Calculations on SrSeO4 [Cmcm] with r2SCAN meta-GGA yield a one-dimensional r.m.s. amplitude of vibration of strontium atoms at 0 K of 0.042 Å, a one-dimensional r.m.s. amplitude of vibration of selenium atoms at 0 K of 0.038 Å and a one-dimensional r.m.s. amplitude of vibration of oxygen atoms at 0 K of 0.067 Å. Calculations on CsCoCl3·2H2O [No. 54] with r2SCAN+U yield a one-dimensional r.m.s. amplitude of vibration of cesium atoms at 0 K of 0.054 Å, a one-dimensional r.m.s. amplitude of vibration of cobalt atoms at 0 K of 0.051 Å, a one-dimensional r.m.s. amplitude of vibration of oxygen atoms at 0 K of 0.076 Å, a one-dimensional r.m.s. amplitude of vibration of hydrogen atoms at 0 K of 0.146 Å and a one-dimensional r.m.s. amplitude of vibration of chlorine atoms at 0 K of 0.063 Å. With r2SCAN meta-GGA, we obtain for Mg12Nd [No. 139] a one-dimensional r.m.s. amplitude of vibration of neodymium atoms at 0 K of 0.041 Å and a one-dimensional r.m.s. amplitude of vibration of magnesium atoms at 0 K of 0.066 Å. With r2SCAN+U, we obtain for Br4Li2V [No. 65] a one-dimensional r.m.s. amplitude of vibration of lithium atoms at 0 K of 0.112 Å, a one-dimensional r.m.s. amplitude of vibration of vanadium atoms at 0 K of 0.048 Å and a one-dimensional r.m.s. amplitude of vibration of bromine atoms at 0 K of 0.049 Å. Calculations on cerium(III) vanadium(III) oxide (CeVO3) [No. 14] with r2SCAN+U yield a one-dimensional r.m.s. amplitude of vibration of cerium atoms at 0 K of 0.033 Å, a one-dimensional r.m.s. amplitude of vibration of vanadium atoms at 0 K of 0.036 Å and a one-dimensional r.m.s. amplitude of vibration of oxygen atoms at 0 K of 0.056 Å. With r2SCAN meta-GGA, we obtain for CsSn [No. 218] a one-dimensional r.m.s. amplitude of vibration of cesium atoms at 0 K of 0.056 Å and a one-dimensional r.m.s. amplitude of vibration of tin atoms at 0 K of 0.050 Å. With r2SCAN meta-GGA, we obtain for beta-antimony tetroxide [No. 15] a one-dimensional r.m.s. amplitude of vibration of antimony atoms at 0 K of 0.031 Å and a one-dimensional r.m.s. amplitude of vibration of oxygen atoms at 0 K of 0.055 Å. Calculations on BiClO2Sr [No. 63] with r2SCAN meta-GGA yield a one-dimensional r.m.s. amplitude of vibration of strontium atoms at 0 K of 0.043 Å, a one-dimensional r.m.s. amplitude of vibration of bismuth atoms at 0 K of 0.032 Å, a one-dimensional r.m.s. amplitude of vibration of oxygen atoms at 0 K of 0.058 Å and a one-dimensional r.m.s. amplitude of vibration of chlorine atoms at 0 K of 0.068 Å. With r2SCAN meta-GGA, we obtain for RbCuC2 [P4/mmm] a one-dimensional r.m.s. amplitude of vibration of rubidium atoms at 0 K of 0.062 Å, a one-dimensional r.m.s. amplitude of vibration of copper atoms at 0 K of 0.056 Å and a one-dimensional r.m.s. amplitude of vibration of carbon atoms at 0 K of 0.071 Å. With r2SCAN+U, we obtain for O3VY [No. 185] a one-dimensional r.m.s. amplitude of vibration of yttrium atoms at 0 K of 0.034 Å, a one-dimensional r.m.s. amplitude of vibration of vanadium atoms at 0 K of 0.040 Å and a one-dimensional r.m.s. amplitude of vibration of oxygen atoms at 0 K of 0.054 Å. Calculations on cesium magnesium hexacyanoferrate(II) (Cs2MgFe(CN)6) [No. 225] with r2SCAN meta-GGA yield a one-dimensional r.m.s. amplitude of vibration of cesium atoms at 0 K of 0.058 Å, a one-dimensional r.m.s. amplitude of vibration of magnesium atoms at 0 K of 0.053 Å, a one-dimensional r.m.s. amplitude of vibration of iron atoms at 0 K of 0.040 Å, a one-dimensional r.m.s. amplitude of vibration of carbon atoms at 0 K of 0.064 Å and a one-dimensional r.m.s. amplitude of vibration of nitrogen atoms at 0 K of 0.078 Å. Calculations on Fe2O12S4Sr [No. 10] with r2SCAN+U yield a one-dimensional r.m.s. amplitude of vibration of strontium atoms at 0 K of 0.044 Å, a one-dimensional r.m.s. amplitude of vibration of iron atoms at 0 K of 0.042 Å, a one-dimensional r.m.s. amplitude of vibration of sulfur atoms at 0 K of 0.045 Å and a one-dimensional r.m.s. amplitude of vibration of oxygen atoms at 0 K of 0.063 Å. With r2SCAN meta-GGA, we obtain for octalithium stannate (Li8SnO6) [No. 148] a one-dimensional r.m.s. amplitude of vibration of lithium atoms at 0 K of 0.081 Å, a one-dimensional r.m.s. amplitude of vibration of tin atoms at 0 K of 0.030 Å and a one-dimensional r.m.s. amplitude of vibration of oxygen atoms at 0 K of 0.056 Å. With r2SCAN meta-GGA, we obtain for BiLaNi [No. 216] a one-dimensional r.m.s. amplitude of vibration of lanthanum atoms at 0 K of 0.034 Å, a one-dimensional r.m.s. amplitude of vibration of nickel atoms at 0 K of 0.054 Å and a one-dimensional r.m.s. amplitude of vibration of bismuth atoms at 0 K of 0.032 Å. With r2SCAN+U+rVV10, we obtain for nickel bromide (NiBr2) [No. 166] a one-dimensional r.m.s. amplitude of vibration of nickel atoms at 0 K of 0.046 Å and a one-dimensional r.m.s. amplitude of vibration of bromine atoms at 0 K of 0.045 Å. With r2SCAN meta-GGA, we obtain for aluminum sulfide (Al2S3) [No. 9] a one-dimensional r.m.s. amplitude of vibration of aluminum atoms at 0 K of 0.053 Å and a one-dimensional r.m.s. amplitude of vibration of sulfur atoms at 0 K of 0.054 Å.